| Formula | Symmetry | Case | Theory | Remark | Result |
|---|---|---|---|---|---|
| α-AlF3(01-12) with one added AlF3 unit | - | reaction Al(NMe3)* + 3 F* → AlF3(NMe3)(g) at the added Al atom (originally bonded to 5 F), 1.92 nm² cell | HSE06-D3(BJ)//r2SCAN+rVV10 | not checked against measurements; a state may be metastable | desorption energy of the etching product 2.40 eV |
| a-SiO2 (4.1 OH/nm²) | - | (ethylcyclopentadienyl)(pyrrolyl)ruthenium adsorbed on a full inhibitor layer of acetic acid (bound by AcOH + OH* → C2H3O2* + H2O; 3.4 per nm²), 1.45 nm² periodic slab, gas held at 10 Pa | transition-state theory on HSE06-D3(BJ)//r2SCAN+rVV10 | not checked against measurements; one patch of a glass that a learned potential made; the slab has a lower form; with estimated vibrations | log₁₀ of the equilibrium fractional surface coverage of the undissociated molecule at 250 °C, reactions excluded -7.5 |
| gas-phase dissociation GaMe3(OMe2) → GaMe2(OMe2) + CH3 | - | - | r2SCAN-D4//ωB97X-D3(BJ) | not checked against measurements | D_0 3.06 eV |
| Ge(100)-(2×1), with one OH and one H on each dimer, and every OH on the same side of the row | - | band of the antisymmetric Hf-N stretch of N bonded to two C and Hf (mixed with the rock of CH3 bonded to N; one mode per cell) at the reacting site after the step O-H* + Hf(NMe2)4 → O-Hf(NMe2)3* + HNMe2, 1.3 nm² cell | r2SCAN+rVV10 | not checked against measurements; this method's intensities are noisy on Si and Ge, and weak ones by twofold or more; the product may have lower forms | surface-normal component of the infrared intensity per cell 0.0 km/mol |
| clean Si0.5Ge0.5(100)-p(2×2) with buckled dimers | - | reaction Si2H6 → SiH3* + SiH3*, cell footprint 1.22 nm² | r2SCAN+rVV10 | one random arrangement of the alloy | Si–Ge separation at the saddle point for the bond that forms 2.56 Å; Si-Si separation at the saddle point (bond formed in the reaction) 2.45 Å; transition-state distance of the cleaved Si-Si bond 2.54 Å; lower bound on ν_imag of the transition state 139 1/cm |
| zinc-blende carborundum | - | nickel atom occupying a silicon lattice site, charge state -1, 3 unpaired electrons | HSE06 (partly with r2SCAN force constants) + T-matrix | not checked against measurements; the defect's scattering is probably a little low; a weak resonance can come from the cell's size; leaves out scattering by the defect's spin or reorientation; from a small supercell, whose images affect the defect strongly | ν_res for phonon scattering 6.0 THz |
| wurtzite zinc monoxide | - | copper atom occupying a zinc lattice site paired with a zinc monovacancy, charge 0, spin 3/2, about C1 symmetry, nucleus: Zn with 4 O at 1.94 to 2.01 Å, 3.18 Å from the atom with the most spin | hybrid DFT (HSE06) | sensitive to the k-mesh; the isotropic part lacks core polarization | zinc-67 hyperfine interaction along the principal axis of weakest coupling -4.64 MHz; ⁶⁷Zn principal hyperfine coupling constant (intermediate in magnitude) -6.95 MHz; largest-magnitude principal value of the ⁶⁷Zn hyperfine tensor -7.16 MHz |
| reaction SiH2(NH2)2(g) + e⁻ → SiH2(NH2)(g) + NH2⁺(g) + 2e⁻ | - | - | CCSD(T)//ωB97X-D3(BJ) | not checked against measurements | thermochemical threshold at 0 K 15.69 eV |
| Al3Sc (scandium trialuminide) | Pm-3m | free-standing (111) nanofilm (thickness 0.71 nm), 3 layers of atoms, upper face decorated with ordered hydrogen adatoms (3.5 nm⁻²), J ∥ [1-21], T = 300 K | PBEsol on rescaled r2SCAN geometries | not checked against measurements | ballistic conductance per unit width at E − E_F = -0.2 eV 4.23 G₀/nm; ballistic conductance per unit width at E − E_F = -0.1 eV 3.45 G₀/nm; ballistic conductance per unit width at E − E_F = +0.1 eV 3.48 G₀/nm; ballistic conductance per unit width at E − E_F = +0.2 eV 4.53 G₀/nm |
| neutral Ca atom interacting with a neutral Lu atom in vacuum | - | head-on approach along the lowest potential curve found, at the stated c.m. energy | scalar-relativistic r2SCAN | not checked against measurements | distance of closest approach at 1 eV 2.284 Å; distance of closest approach at 3 eV 2.013 Å; distance of closest approach at 10 eV 1.673 Å; distance of closest approach at 30 eV 1.378 Å; distance of closest approach at 100 eV 1.074 Å; distance of closest approach at 300 eV 0.833 Å |
| gaseous RhI3 | - | 10 Pa in 100 Pa N2 | unimolecular rate theory on r2SCAN-D4//PBE0-D3(BJ) | the same calculation in ωB97M-V missed its lab check on main-group rates; the fastest channel needs a change of spin, so may be far slower; a ground state's spin is unsure | log10(k_max / s⁻¹) for total one-step unimolecular decomposition at 100 °C, with k_max an upper bound -11.5; log10(k_max / s⁻¹) for total one-step unimolecular decomposition at 200 °C, with k_max an upper bound -6.7; log10(k_max / s⁻¹) for total one-step unimolecular decomposition at 300 °C, with k_max an upper bound -3.7; log10(k_max / s⁻¹) for total one-step unimolecular decomposition at 400 °C, with k_max an upper bound -1.6; lower bound on decomposition temperature T_dec, defined by a total one-step unimolecular rate of 0.01 s⁻¹ 380 °C |
| gaseous NiHCl | - | - | r2SCAN-D4//PBE0-D3(BJ) | the program warned about an electronic state | spin-state splitting E_BS-singlet − E_triplet 46.9 kJ/mol |
| gas-phase dissociative electron attachment e⁻ + TeH(tBu) → Te(tBu) + H⁻ | - | - | ωB97M-V//ωB97X-D3(BJ) | not checked against measurements | thermochemical threshold at 0 K 1.94 eV |
| neutral Be atom interacting with a neutral Pb atom in vacuum | - | head-on approach along the lowest potential curve found, at the stated c.m. energy | scalar-relativistic r2SCAN | not checked against measurements; lacks spin-orbit coupling, which matters here | distance of closest approach at 1 eV 1.790 Å; distance of closest approach at 3 eV 1.654 Å; distance of closest approach at 10 eV 1.414 Å; distance of closest approach at 30 eV 1.136 Å; distance of closest approach at 100 eV 0.849 Å |
| HF-aided reaction of liquid water with SiH2(SiH3)-Cl (a cluster model of silicon after a halogen etch) that breaks the Si-Cl bond | - | adduct-free direct alternative to the lowest reaction path identified, at 1 M etchant with 3 more explicit waters | ωB97M-V/C-PCM//B3LYP-D4 | this method missed its lab check | Gibbs free energy of activation ΔG‡ at 25 °C for the greatest climb from the reactants or any previously reached minimum 53.1 kJ/mol |
| gas-phase reaction HfCl3(NMe2) → HfHCl3 + MeN=CH2 | - | - | r2SCAN-D4//PBE0-D3(BJ) | not checked against measurements | ΔH_rxn at 298 K 236.7 kJ/mol |
| non-crystalline In–Ga–Zn oxide with [In]:[Ga]:[Zn] = 1:3:2 | - | O atom (neighbours Ga at 1.89 Å (which has 4 O), Ga at 1.95 Å (3 O), In at 2.24 Å (6 O), In at 2.32 Å (6 O); 3.28 Å from the defect) at an O vacancy holding one H (charge 0; as H on metal; the missing O was bonded to 2 Ga and 1 Zn; nearest metals Ga at 1.7 Å, Zn at 1.9 Å, Ga at 1.9 Å, Ga at 2.9 Å and Zn at 3.5 Å) | LAK on r2SCAN geometries | not checked against measurements; a learned potential made the glass; this form is never the stable one in HSE06 | one-third of the trace of the ¹⁷O hyperfine tensor -72.7 MHz; principal value of A(¹⁷O) with the smallest magnitude -61.2 MHz; ¹⁷O hyperfine principal value (intermediate in magnitude) -61.4 MHz; ¹⁷O HFC tensor principal value of greatest magnitude -95.5 MHz |
| the gas-phase reaction W(OiPr)6 + H2O → W(OH)(OiPr)5 + iPrOH | - | - | PBE0-D3(BJ) | - | absolute value of the TS imaginary frequency 593 1/cm; R_TS(O-H) for bond breaking 1.158 Å; R_TS(W-O) for bond breaking 2.216 Å; forming O-H bond length in the transition state 1.205 Å; forming W-O bond length in the transition state 2.257 Å |
| O-precovered Ru(0001) (0.25 ML, hcp sites, 2×2) | - | C atom (bonded to H and 2 C; one of 3 alike) of intact adsorbed pyridine, at a coverage of 0.99/nm² | r2SCAN ΔSCF on r2SCAN+rVV10 geometries | its lab check passed, but had no case like this | C 1s XPS peak position on a Fermi-referenced binding-energy scale calibrated with one measured line 284.74 eV |
| bare monoclinic HfO2(-111) | - | C atom (bonded to H, 2 C and Hf; one of 5 alike) of intact adsorbed HfCp(NMe2)3, coverage 0.76 per nm² | PBEsol ΔSCF on r2SCAN+rVV10 geometries | its lab check passed, but had no case like this | C 1s XPS peak position on a binding-energy scale zeroed at the adsorbate-free surface's vacuum level and calibrated with one measured line 289.82 eV |
| Co(0001) with 25% of its top-layer atoms replaced by Ge | - | - | RPBE | the added element's arrangement is assumed | workfunction 4.5 eV |
| SiClF2* → SiF2* + Cl* step on ruthenium/silicon-terminated CsCl-type RuSi(110) | - | - | r2SCAN+rVV10//rev-vdW-DF2 | not checked against measurements | Δ_rE for separately adsorbed species 0.58 eV |
| amorphous Al2SiO5 | - | reaction Al-O + H2O → Al-OH + H-O of one molecule with one Al-O bond, at one 1.8 Å bond picked as typical, with the attacked Al bonded to 4 O, and the leaving O to 3 Al at angles of 123° and 127° to the bond | r2SCAN+rVV10 | barely checked against measurements; a learned potential made the glass; other bonds change too; probably about 0.2 eV too low, to judge by coupled cluster on molecules; the search is unsure in glasses with a metal; the attacked bond doesn't fully break | reaction barrier measured from the free molecule and the empty glass 1.64 eV; activation energy relative to the molecule's lowest-energy state next to the bond 0.98 eV |
| gas-phase ligand exchange between SiHCl3 and Al(CH3)3 to form SiHCl2CH3 and Al(CH3)2Cl | - | - | CCSD(T)//ωB97X-D3(BJ) | not checked against measurements | Δ_rH(298 K) -94.7 kJ/mol |
| GaEt3 adsorbed on Ir(111), with a quarter layer of O in fcc hollows (2×2) | - | coverage 0.98 per nm², intact | r2SCAN+rVV10 | at best metastable, as a reacted form is lower in r2SCAN+rVV10 | slab deformation energy 0.08 eV; molecular deformation energy on adsorption 0.33 eV; interaction energy of adsorbate and substrate frozen in their adsorbed geometries -2.28 eV; E_ads,nl (nonlocal dispersion part of the adsorption energy) -0.90 eV |
| the gas-phase reaction Ru(chd)(CO)2 + SiH(OSiH3)3 → RuH(Si(OSiH3)3)(chd)(CO)2 | - | second reactant: a molecular model of a hydride; surface modeled: silica; chd: 1,3-cyclohexadiene | PBE0-D3(BJ)//ωB97X-D3(BJ) | not checked against measurements; the bond is only partly broken in the product | Δ_rH(298 K) -125.9 kJ/mol |
| TiSi (titanium monosilicide) | Pnma | nitrogen at an interstitial site | DFT (PBEsol) | not checked against measurements | E_f − E_f,min for N sites, Ti-rich limit bounded by zero native defect formation energy 1.77 eV; E_f − E_f,min for N sites, Si-rich limit bounded by zero native defect formation energy 0.00 eV; defect formation energy relative to the lowest-energy N site, with chemical potentials halfway between their extremes 0.10 eV |
| gaseous HfH3⁻ | - | singlet, anion of: hafnium trihydride | PBE0-D3(BJ)//ωB97X-D3(BJ) | a ground state's spin is unsure | E_el(S = 1) − E_el(S = 0) 0.03 eV |
| Al2O3 on Al0.25Ga0.75N(0001) | - | Al atom (bonded to 1 F at 1.69 Å, 2 O at 1.74 to 1.81 Å and 1 N at 1.82 Å; bonded to the added F; 0.7 Å into the amorphous Al2O3 from the interface at the N face (000-1) of Al0.25Ga0.75N) at an O vacancy with added 2 F (charge 0; 1.2 Å into the amorphous Al2O3 from the interface at the N face (000-1) of Al0.25Ga0.75N) in a stack | PBEsol ΔSCF on HSE06 geometries | atoms' shifts narrowly missed their lab check; one small model of the interface; the glass has partly ordered; the frozen core made Al's shifts 12% off in test molecules | XPS binding-energy shift of Al 2p from the same atom's defect-free value 0.35 eV; Al 2p ΔBE, initial-state part (with defect minus without, same atom) 0.28 eV; final-state (screening) contribution to the Al 2p binding energy shift relative to the same atom in the defect-free structure 0.07 eV |
| aqueous cleavage of the Hf-N bond of Hf(NH2)3-NHHf(NH2)3 (a cluster model of a nitrogen-rich nitride of Hf) by H3PO4 | - | pathway with the entering group first bound to the metal, at 1 M etchant with 3 more explicit waters | ωB97M-V/SMD//B3LYP-D4 | this method missed its lab check; includes the metal's uptake of water; the metal may hold too few waters; forms with a further bridge, which can be much lower, were left out | IM3 free energy (ΔG) measured from the separate reactants at 25 °C with a new group other than water attached to the metal before bond cleavage -606.2 kJ/mol; TS4 Gibbs energy ΔG referenced to the separate reactants at 25 °C (transfer of hydrogen) -574.6 kJ/mol; Gibbs energy of the fourth intermediate relative to the separated reactants (with the bond whole and a new group other than water on the metal, 25 °C) -584.4 kJ/mol; free energy of TS5 (Hf-N bond breaking) at 25 °C with respect to the separated reactants -529.4 kJ/mol; G(product complex) − G(separated reactants) at 25 °C -552.8 kJ/mol |
| α-aluminium oxide | R-3c | carbon atom occupying an oxygen lattice site paired with a nitrogen atom occupying an oxygen lattice site, charge state +1, total spin 1, approximate point group C1 | PBEsol on HSE06 geometries | the ground state is unsure | N↑ − N↓ summed over all Al atoms 0.33 electrons; N↑ − N↓ summed over all C atoms 0.97 electrons; N↑ − N↓ summed over all N atoms 0.37 electrons; N↑ − N↓ summed over all O atoms 0.33 electrons |
| the gas-phase dissociative ionization e⁻ + tBuCOOH → (CH3)2CC(O)OH + CH3⁺ + 2 e⁻ | - | parent molecule: pivalic acid | CCSD(T)//ωB97X-D3(BJ) | - | thermochemical threshold at 0 K 13.19 eV |